Relaxed structures from a DFT study of F on O's site next to La on Zr's site in HfZrO4 (Pc)

They can include metastable forms and reference structures, such as a clean host or a free molecule. Learned potentials proposed many of the starting structures, and made any amorphous part.

A periodic cell (FHf24LaO95Zr23), relaxed in HSE06:
144
Lattice="-5.2703 -10.0914 5.0721 -5.2277 5.0457 -10.1443 5.2845 -5.0457 -10.1443" pbc="T T T"
Zr -0.099 -1.184 -17.741
O -1.364 -4.871 -16.511
O -1.346 0.154 -16.501
O -0.66 -2.211 -15.909
Hf 0.187 -3.978 -15.35
Hf -2.414 -6.231 -15.219
Hf -2.423 -1.177 -15.22
O -3.799 -5.238 -13.964
O -1.135 -4.888 -13.988
O -1.282 0.298 -14.012
O -3.831 -0.22 -13.945
F 0.753 -3.108 -13.505
O -1.986 -2.261 -13.494
O -4.525 -7.912 -13.413
O -1.893 -7.218 -13.414
O -4.579 -2.904 -13.401
Zr -2.756 -8.899 -12.675
Zr -5.392 -6.231 -12.676
Zr -0.112 -6.229 -12.684
Zr 2.608 -3.961 -12.662
Zr -2.786 -3.874 -12.684
Zr -2.753 1.173 -12.677
La -0.062 -1.185 -12.606
O -4 -10.279 -11.408
O -1.372 -9.888 -11.406
O -4.016 -5.238 -11.409
O 1.283 -5.228 -11.419
O 3.892 -4.876 -11.383
O -1.363 -4.84 -11.424
O -4.022 -0.176 -11.402
O -1.436 0.256 -11.302
O 1.846 -2.779 -10.995
O -3.324 -7.875 -10.89
O -5.955 -7.237 -10.871
O -0.683 -7.218 -10.87
O -3.344 -2.846 -10.881
O -5.96 -2.191 -10.854
O -3.348 2.22 -10.86
O -0.764 -2.219 -10.593
Hf -2.412 -11.26 -10.162
Hf -2.423 -6.203 -10.16
Hf -5.058 -3.878 -10.151
Hf -5.051 -8.905 -10.136
Hf 0.197 -8.916 -10.147
Hf 2.834 -6.247 -10.123
Hf 0.217 -3.887 -10.102
Hf -2.455 -1.173 -10.085
Hf -5.053 1.173 -10.138
O -3.699 -10.154 -8.932
O -1.141 -9.937 -8.877
O -3.806 -5.228 -8.885
O 1.459 -5.229 -8.874
O -6.434 -4.858 -8.876
O -1.185 -4.854 -8.87
O 4.082 -4.876 -8.881
O -3.827 -0.164 -8.871
O -6.445 0.173 -8.892
O -1.181 0.2 -8.823
O 0.716 -7.908 -8.351
O -1.896 -7.204 -8.361
O -4.538 -2.876 -8.352
O -1.987 -12.29 -8.342
O -4.551 -7.909 -8.32
O -7.184 -7.18 -8.287
O 3.352 -7.23 -8.329
O 0.732 -2.89 -8.301
O -7.181 -2.178 -8.335
O -4.54 2.162 -8.31
O -1.966 -2.125 -8.206
Zr -0.142 -11.28 -7.603
Zr -2.733 -8.858 -7.578
Zr 2.467 -8.911 -7.621
Zr -5.396 -6.222 -7.592
Zr -0.137 -6.225 -7.598
Zr -8.026 -3.87 -7.603
Zr -2.772 -3.867 -7.591
Zr 2.509 -3.868 -7.584
Zr -5.408 -1.208 -7.646
Zr -0.136 -1.188 -7.592
Zr -2.75 1.185 -7.594
O -4.01 -0.232 -6.374
O 1.241 -10.297 -6.343
O -1.354 -9.898 -6.335
O -9.283 -5.221 -6.326
O -4.032 -5.196 -6.337
O 1.242 -5.236 -6.334
O -1.383 -4.854 -6.332
O -6.659 -4.843 -6.327
O -1.387 0.193 -6.297
O -3.896 -10.125 -6.208
O -0.743 -12.305 -5.812
O 1.899 -7.907 -5.831
O -3.355 -7.803 -5.802
O -5.959 -7.196 -5.758
O -0.717 -7.236 -5.808
O -8.597 -2.858 -5.788
O -3.327 -2.877 -5.757
O 1.942 -2.875 -5.773
O -5.958 -2.182 -5.806
O -0.676 -2.188 -5.758
O -3.35 2.171 -5.776
Hf 0.19 -13.96 -5.058
Hf -2.444 -11.243 -5.07
Hf 0.186 -8.918 -5.079
Hf -7.704 -6.213 -5.07
Hf -2.44 -6.191 -5.057
Hf -5.08 -3.865 -5.065
Hf 0.196 -3.888 -5.067
Hf -2.418 -1.205 -5.073
Hf -5.071 -8.866 -5.015
O -3.827 -10.281 -3.751
O -1.205 -9.919 -3.81
O -9.081 -5.224 -3.8
O -3.836 -5.224 -3.803
O -6.46 -4.853 -3.8
O -1.2 -4.851 -3.797
O -3.792 -0.216 -3.831
O -1.163 0.16 -3.779
O -1.923 -12.285 -3.283
O -7.184 -7.21 -3.252
O -1.939 -7.213 -3.257
O 0.713 -2.886 -3.265
O -4.549 -7.906 -3.229
O -4.556 -2.877 -3.248
O -1.915 -2.174 -3.239
Zr -2.777 -8.91 -2.511
Zr -5.413 -6.21 -2.532
Zr -0.156 -6.234 -2.527
Zr -2.779 -3.866 -2.531
Zr -0.119 -1.217 -2.519
O -1.409 -9.915 -1.257
O -4.037 -5.234 -1.261
O -1.414 -4.862 -1.263
O -4.034 -10.286 -1.235
O -3.349 -7.913 -0.704
O -5.973 -7.23 -0.721
O -3.344 -2.869 -0.711
O -0.723 -2.192 -0.712
Hf -2.456 -11.273 0.023
Hf -5.08 -8.921 0.004
Hf -2.462 -6.217 -0.006
O -3.833 -10.274 1.279
O -3.836 -5.228 1.26
O -4.586 -7.922 1.816

A periodic cell (FHf24LaO95Zr23), relaxed in DD-r2SCAN (20.5% exact exchange):
144
Lattice="-5.2573 -10.0683 5.0593 -5.2122 5.0342 -10.1186 5.2723 -5.0342 -10.1186" pbc="T T T"
Zr -0.093 -1.179 -17.696
O -1.348 -4.857 -16.471
O -1.328 0.158 -16.458
O -0.647 -2.2 -15.848
Hf 0.193 -3.971 -15.309
Hf -2.405 -6.214 -15.182
Hf -2.411 -1.173 -15.181
O -1.14 -4.867 -13.955
O -1.278 0.303 -13.98
O -3.794 -5.234 -13.932
O -3.823 -0.225 -13.913
F 0.74 -3.128 -13.451
O -4.517 -7.905 -13.369
O -1.892 -7.188 -13.369
O -4.571 -2.908 -13.355
O -1.988 -2.241 -13.445
Zr -0.107 -6.213 -12.653
Zr -2.773 -3.868 -12.654
Zr -2.744 -8.879 -12.644
Zr -5.372 -6.214 -12.645
Zr 2.604 -3.953 -12.633
La -0.048 -1.188 -12.58
Zr -2.739 1.17 -12.644
O -3.976 -10.259 -11.381
O -1.357 -9.861 -11.377
O -3.992 -5.229 -11.381
O 1.292 -5.22 -11.39
O 3.893 -4.86 -11.356
O -1.345 -4.821 -11.394
O -3.998 -0.179 -11.373
O -1.417 0.261 -11.276
O 1.846 -2.775 -10.957
O -3.309 -7.859 -10.851
O -5.932 -7.214 -10.831
O -0.673 -7.195 -10.83
O -3.325 -2.844 -10.838
O -5.935 -2.179 -10.811
O -3.331 2.21 -10.817
O -0.749 -2.203 -10.545
Hf -2.402 -11.231 -10.137
Hf -5.034 -8.886 -10.111
Hf 0.2 -8.897 -10.123
Hf -2.413 -6.185 -10.135
Hf 2.83 -6.23 -10.098
Hf -5.04 -3.871 -10.125
Hf 0.219 -3.879 -10.077
Hf -2.444 -1.165 -10.062
Hf -5.037 1.168 -10.113
O -3.687 -10.13 -8.917
O -1.141 -9.906 -8.857
O -3.801 -5.223 -8.866
O 1.45 -5.224 -8.856
O 4.066 -4.856 -8.862
O -6.422 -4.839 -8.857
O -1.187 -4.834 -8.851
O -3.822 -0.172 -8.853
O -6.434 0.182 -8.872
O -1.183 0.208 -8.806
O -1.993 -12.247 -8.309
O -4.544 -7.901 -8.288
O 0.709 -7.901 -8.319
O -7.17 -7.153 -8.255
O -1.896 -7.174 -8.331
O 3.338 -7.201 -8.295
O -4.532 -2.882 -8.317
O 0.726 -2.897 -8.266
O -7.168 -2.161 -8.302
O -4.535 2.144 -8.274
O -1.968 -2.107 -8.173
Zr -0.139 -11.252 -7.586
Zr 2.464 -8.893 -7.604
Zr -2.719 -8.837 -7.561
Zr -5.377 -6.206 -7.573
Zr -0.131 -6.208 -7.58
Zr -8.001 -3.862 -7.585
Zr -2.76 -3.858 -7.574
Zr 2.507 -3.861 -7.564
Zr -5.39 -1.203 -7.627
Zr -0.132 -1.184 -7.577
Zr -2.738 1.181 -7.576
O -3.987 -0.235 -6.358
O 1.248 -10.277 -6.328
O -1.339 -9.872 -6.319
O -9.247 -5.213 -6.311
O -4.009 -5.188 -6.321
O 1.25 -5.227 -6.318
O -6.63 -4.827 -6.312
O -1.367 -4.838 -6.316
O -1.371 0.196 -6.284
O -3.874 -10.103 -6.196
O -0.736 -12.273 -5.786
O 1.902 -7.893 -5.801
O -3.339 -7.789 -5.772
O -0.708 -7.214 -5.781
O -8.567 -2.856 -5.76
O -5.935 -2.171 -5.776
O -5.936 -7.174 -5.729
O -3.311 -2.875 -5.727
O 1.944 -2.872 -5.744
O -0.667 -2.178 -5.731
O -3.334 2.16 -5.742
Hf -2.434 -11.215 -5.058
Hf 0.188 -8.899 -5.067
Hf -7.681 -6.196 -5.057
Hf -5.065 -3.858 -5.053
Hf 0.199 -3.88 -5.055
Hf -2.409 -1.2 -5.064
Hf 0.192 -13.93 -5.046
Hf -5.055 -8.849 -5.006
Hf -2.431 -6.173 -5.045
O -1.209 -9.888 -3.804
O -9.064 -5.22 -3.795
O -3.831 -5.219 -3.797
O -6.449 -4.834 -3.794
O -1.201 -4.831 -3.791
O -3.789 -0.227 -3.827
O -1.165 0.166 -3.776
O -3.823 -10.264 -3.748
O -1.924 -12.245 -3.265
O -4.543 -7.9 -3.211
O -7.173 -7.181 -3.23
O -1.939 -7.184 -3.237
O -4.551 -2.883 -3.227
O 0.705 -2.89 -3.245
O -1.916 -2.157 -3.22
Zr -2.766 -8.891 -2.508
Zr -5.395 -6.194 -2.527
Zr -0.151 -6.218 -2.521
Zr -2.768 -3.857 -2.526
Zr -0.116 -1.212 -2.514
O -1.394 -9.887 -1.255
O -4.016 -5.225 -1.259
O -1.399 -4.846 -1.26
O -4.012 -10.267 -1.235
O -3.333 -7.899 -0.689
O -5.95 -7.208 -0.705
O -3.328 -2.867 -0.695
O -0.715 -2.181 -0.696
Hf -2.448 -11.244 0.021
Hf -5.064 -8.903 0.001
Hf -2.454 -6.2 -0.007
O -3.83 -10.257 1.271
O -3.833 -5.223 1.253
O -4.583 -7.916 1.821

A periodic cell (FHf24LaO95Zr23), relaxed in r2SCAN:
144
Lattice="-5.2808 -10.1022 5.078 -5.2348 5.0511 -10.1561 5.2962 -5.0511 -10.1561" pbc="T T T"
Zr -0.091 -1.183 -17.765
O -1.357 -4.872 -16.529
O -1.337 0.159 -16.516
O -0.651 -2.21 -15.906
Hf 0.195 -3.984 -15.368
Hf -2.413 -6.235 -15.241
Hf -2.419 -1.177 -15.24
O -3.806 -5.254 -13.983
O -1.14 -4.881 -14.006
O -3.835 -0.228 -13.965
O -1.28 0.308 -14.032
F 0.74 -3.138 -13.5
O -1.997 -2.245 -13.496
O -4.541 -7.933 -13.419
O -1.904 -7.21 -13.419
O -4.593 -2.919 -13.407
Zr -2.755 -8.909 -12.693
Zr -5.394 -6.235 -12.695
Zr -0.106 -6.233 -12.703
Zr 2.617 -3.966 -12.682
Zr -2.783 -3.88 -12.703
Zr -2.75 1.173 -12.695
La -0.049 -1.189 -12.626
O -3.998 -10.295 -11.42
O -1.366 -9.894 -11.415
O -4.012 -5.246 -11.42
O 1.295 -5.238 -11.43
O 3.909 -4.876 -11.394
O -1.353 -4.837 -11.433
O -4.019 -0.18 -11.413
O -1.426 0.261 -11.316
O 1.857 -2.783 -10.992
O -3.323 -7.882 -10.889
O -5.957 -7.241 -10.868
O -0.676 -7.223 -10.868
O -3.34 -2.85 -10.877
O -3.345 2.22 -10.854
O -5.961 -2.189 -10.85
O -0.753 -2.215 -10.585
Hf -2.413 -11.271 -10.176
Hf -5.054 -8.916 -10.15
Hf 0.201 -8.927 -10.163
Hf -2.422 -6.206 -10.176
Hf -5.061 -3.883 -10.165
Hf -5.057 1.172 -10.154
Hf 2.845 -6.251 -10.139
Hf 0.223 -3.893 -10.116
Hf -2.453 -1.17 -10.102
O -3.7 -10.166 -8.949
O -1.142 -9.937 -8.888
O -3.813 -5.244 -8.899
O 1.462 -5.243 -8.889
O -6.446 -4.852 -8.89
O 4.089 -4.87 -8.895
O -1.187 -4.848 -8.884
O -3.833 -0.174 -8.886
O -6.457 0.185 -8.905
O -1.183 0.211 -8.839
O 0.708 -7.93 -8.35
O -1.909 -7.196 -8.362
O -2.005 -12.287 -8.34
O -4.568 -7.931 -8.318
O -7.205 -7.175 -8.286
O 3.349 -7.222 -8.327
O -4.555 -2.893 -8.349
O 0.726 -2.908 -8.297
O -7.203 -2.166 -8.334
O -4.558 2.149 -8.307
O -1.979 -2.113 -8.206
Zr -5.412 -1.207 -7.658
Zr -0.137 -11.29 -7.615
Zr -2.729 -8.867 -7.591
Zr 2.476 -8.922 -7.635
Zr -5.399 -6.227 -7.605
Zr -0.131 -6.228 -7.611
Zr -8.035 -3.876 -7.616
Zr -2.771 -3.872 -7.604
Zr 2.52 -3.874 -7.596
Zr -0.131 -1.188 -7.606
Zr -2.75 1.185 -7.606
O -4.007 -0.237 -6.379
O 1.251 -10.311 -6.348
O -1.348 -9.904 -6.338
O -9.29 -5.231 -6.331
O -4.03 -5.206 -6.341
O 1.254 -5.246 -6.339
O -1.376 -4.854 -6.336
O -6.662 -4.843 -6.332
O -1.38 0.198 -6.304
O -3.895 -10.138 -6.215
O -0.738 -12.316 -5.804
O 1.91 -7.917 -5.821
O -3.354 -7.813 -5.791
O -0.711 -7.241 -5.8
O -8.605 -2.863 -5.779
O 1.953 -2.879 -5.763
O -5.962 -2.181 -5.796
O -3.35 2.17 -5.763
O -5.963 -7.201 -5.749
O -3.326 -2.882 -5.747
O -0.67 -2.189 -5.75
Hf 0.195 -13.976 -5.067
Hf -2.443 -11.253 -5.079
Hf 0.19 -8.928 -5.088
Hf -7.714 -6.217 -5.078
Hf -2.44 -6.193 -5.066
Hf -5.086 -3.871 -5.074
Hf 0.201 -3.893 -5.077
Hf -2.419 -1.205 -5.085
Hf -5.076 -8.877 -5.025
O -3.835 -10.302 -3.761
O -1.209 -9.919 -3.818
O -9.099 -5.24 -3.808
O -3.843 -5.239 -3.811
O -6.472 -4.847 -3.807
O -1.201 -4.845 -3.804
O -3.801 -0.23 -3.841
O -1.165 0.169 -3.79
O -1.936 -12.284 -3.276
O -1.951 -7.206 -3.25
O 0.705 -2.903 -3.258
O -4.567 -7.929 -3.223
O -7.208 -7.203 -3.243
O -4.574 -2.894 -3.24
O -1.928 -2.162 -3.232
Zr -2.777 -8.921 -2.519
Zr -5.419 -6.214 -2.539
Zr -0.151 -6.239 -2.534
Zr -2.78 -3.87 -2.538
Zr -0.115 -1.217 -2.526
O -1.404 -9.92 -1.256
O -4.037 -5.244 -1.26
O -1.408 -4.862 -1.262
O -4.033 -10.302 -1.235
O -3.349 -7.923 -0.69
O -5.978 -7.235 -0.705
O -3.344 -2.874 -0.695
O -0.718 -2.191 -0.697
Hf -2.457 -11.282 0.019
Hf -5.085 -8.932 -0.001
Hf -2.464 -6.221 -0.009
O -3.842 -10.294 1.276
O -3.845 -5.244 1.258
O -4.606 -7.944 1.828
